Computed values

Calculations on a substrate-free cubic CeO2 film (Fm-3m fluorite phase, (111) orientation, 5 cation layers) (each face with 2 extra O in peroxide form per 51 Å² surface cell) with r2SCAN+rVV10 (remark: not checked against measurements; the k-mesh can miss a band edge) yield an ionisation energy (mean of both faces) of 6.83 eV, an electron affinity (mean of both faces) of 5.32 eV and a calculated band gap (counting any surface states) of 1.51 eV.
Calculations on interstitial H near the Al2O3/InP(001) interface, the InP being In-terminated (4.4 Å into the amorphous Al2O3 from interface 1, the upper cation-terminated (001) face of InP against Al2O3, bonded to 1 O at charge +1, bonded to 2 Al at charge -1) with TASK (remark: one site in one model; its depth differs with its charge; the same calculation in HSE06 missed its lab check) yield an effective correlation energy U (charge 0) of -3.86 eV.
With r2SCAN meta-GGA, we obtain for an Mg atom added to borophosphosilicate glass (3 B : 2 P : 14 Si) (electron chemical potential at midgap) (remark: not checked against measurements; the glass is a bond-switching model; no lower charge was tried) a most stable charge state of 0.00 e.
Calculations on the band of the skeletal bend at N bonded to two C and Hf (mixed with the Hf-N stretch of N bonded to two C and Hf; rock of CH3 bonded to N; the higher in wavenumber of 2 such; one mode per cell) at the reacting site after the step SiMe2(NMe2)2 → SiMe2(NMe2)* + NMe2* on clean monoclinic HfO2(-111) surface (cell covering 1.3 square nanometres) with r2SCAN+rVV10 (remark: the product may have lower forms) yield a share of the named motion in the band of 38 %.
Calculations on S on N's site next to a vacancy of Al in wurtzite AlN (P63mc) (net spin 3 μB at charge +1 and 2 μB at charge 0) with DD-r2SCAN (remark: the spin is unsure; such values missed their lab check) yield a vertical emission energy if radiative (electron capture at charge +1) of 3.67 eV, a vertical photoionization energy (electron release from charge 0) of 5.35 eV, a vertical emission energy if radiative (hole capture at charge 0) of 1.29 eV and a vertical photoionization energy (hole release from charge +1) of 2.98 eV.
With HSE06 hybrid DFT, we obtain for interstitial H in amorphous In-Si oxide (In:Si = 5:1) (mean over samples, Fermi level at the conduction band minimum, against ½H2) (remark: a learned potential made the glass; the activation energy is too high, to judge by measurements on In-Ga-Zn oxides) a lowest formation energy plus long-range migration barrier (charge +1) of 0.04 eV.
With HSE06 on r2SCAN geometries, we obtain for a Ga atom (with a share of the trapped electrons; neighbours O at 1.91, 1.93 and 1.98 Å; nearest metal Zn at 2.46 Å; 1.99 Å from the defect) at an O vacancy holding one H (charge -1; as H on metal; the missing O was bonded to 1 In, 2 Ga and 1 Zn; nearest metals Zn at 1.6 Å, Ga at 2.0 Å, Ga at 2.1 Å, In at 2.5 Å and Ga at 2.9 Å) in amorphous oxide with a metal composition of In:Ga:Zn = 2:3:1 (remark: such values missed their lab check; a learned potential made the glass; it may ionize in a larger cell; metals trap two of the electrons, and in HSE06 such forms are almost never as stable as charge +1) a quadrupole coupling C_Q of ⁷¹Ga of -28.3 MHz and a field-gradient asymmetry η of 0.38.
Calculations on the reaction Co(EtCp)2* → Co(EtCp)* + (EtCp)* on Si-terminated CoSi2(111) precovered with 4.7 I per nm² (1.49 nm² of surface per periodic cell) with harmonic transition-state theory on rev-vdW-DF2 (remark: this method missed its lab check on clean surfaces' barriers; DFT didn't follow the whole path; may be too fast, as any rise to the separated fragments isn't counted) yield a log10 of the reaction probability per collision from the gas (300 °C, if the layer doesn't block it) of -13.5.
Calculations on Ag on Si's site in alpha-quartz SiO2 (P3221) (net spin 1 μB at charge 0 and 0 μB at charge -1) with r2SCAN meta-GGA (remark: a lower electronic state was found; such energies were too low in their lab check) yield a vertical emission energy if radiative (electron capture at charge 0) of 4.03 eV, a vertical photoionization energy (electron release from charge -1) of 5.82 eV, a vertical emission energy if radiative (hole capture at charge -1) of 0.79 eV and a vertical photoionization energy (hole release from charge 0) of 2.58 eV.
Calculations on a Zn atom (neighbours O at 1.92, 1.95 and 1.96 Å; H at 1.57 Å; nearest metal Zn at 2.93 Å; 1.57 Å from the defect) at interstitial H (charge -1; as H on metal; nearest metals Zn at 1.6 Å, Zn at 1.7 Å, Zn at 2.8 Å, Zn at 3.1 Å and Zn at 3.2 Å) in amorphous gallium zinc oxide with an atomic Ga:Zn ratio of 1:5 with HSE06 ΔSCF on r2SCAN geometries (remark: not checked against measurements; a learned potential made the glass; usually not the lowest form at this charge; includes a lasting rearrangement of the glass; without the cell's charged background, about 0.2 eV higher per unit of positive charge) yield a core-level Zn 2p binding-energy shift (relative to its element's mean in the defect-free film) of -0.42 eV.
With rev-vdW-DF2, we obtain for *HCOOH → *HCOO + *H on PF3*-precovered Ru(0001), 2.9 PF3* nm⁻² (1.02 nm² of surface per periodic cell) (remark: this method missed its lab check on clean surfaces' barriers) an activation barrier from the adsorbed reactant of 0.36 eV, a reverse activation barrier from the separately adsorbed products of 1.35 eV and an energy of the transition state less that on the clean surface, both relative to the gas of -0.07 eV.
Calculations on an O atom (bonded to 2 Ga and 1 Zn; 2.39 Å from the defect) at interstitial H (charge +1; as a hydroxyl; nearest metals In at 2.7 Å, In at 2.8 Å, Zn at 2.8 Å, Zn at 2.8 Å and Ga at 3.1 Å) in amorphous oxide with a metal composition of In:Ga:Zn = 2:1:3 with HSE06 on r2SCAN geometries (remark: such values missed their lab check; a learned potential made the glass; includes a lasting rearrangement of the glass) yield a quadrupole coupling C_Q of ¹⁷O of 5.94 MHz.
Calculations on the recoil ejection of F from the surface of initially clean Al(110) with 17.8 F atoms added per nm² (10.02 eV F recoil perpendicular to and away from the surface, outermost site, 2 F–Al surface bonds, cell area 0.90 nm², 0 K, one run) with r2SCAN molecular dynamics (remark: the fragment may still share charge with the slab where its flight was stopped) yield a force pulling the F back (at 5.48 fs) of 4.30 eV/Å, a force pulling the F back (at 11.65 fs) of 4.03 eV/Å, a force pulling the F back (at 17.64 fs) of 3.01 eV/Å, a force pulling the F back (at 26.08 fs) of 2.07 eV/Å, a force pulling the F back (at 36.04 fs) of 1.37 eV/Å and a force pulling the F back (at 45.6 fs) of 0.81 eV/Å.
Calculations on gaseous Y(iPr)Cl2 (name: dichloro(isopropyl)yttrium) with CCSD(T)//ωB97X-D3(BJ) (remark: not checked against measurements) yield a vertical ionization energy of 8.50 eV, an adiabatic ionization energy of 7.68 eV, a vertical electron affinity of 0.87 eV, an adiabatic electron affinity of 1.11 eV and an anion vertical detachment energy of 1.26 eV.
Calculations on a Zr interstitial in zircon-type hafnium orthosilicate (in the lowest-energy configuration along its migration path) with r2SCAN meta-GGA (remark: a rival form or path lies close; not checked against measurements) yield a relaxation volume (charge +4, Fermi level at the valence band top) of 18.4 Å³ and a relaxation volume (charge +4, Fermi level at the conduction band bottom) of 34.3 Å³.
With HISS, we obtain for interstitial O near the interface of Al2O3 on Al0.25Ga0.75N(0001) (0.5 Å into the Al0.25Ga0.75N from interface 1, the Ga face, (0001), of Al0.25Ga0.75N against Al2O3, bonded to 1 Al + 3 Ga at charge +2, bonded to 1 Al + 2 Ga at charge -2) (remark: one site in one model; includes a wider rearrangement of the stack; the defect moves or rebonds away from this site; its depth differs with its charge; the same calculation in HSE06 missed its lab check) an effective correlation energy U (charge 0) of 2.11 eV and an effective correlation energy U (charge -1) of -0.24 eV.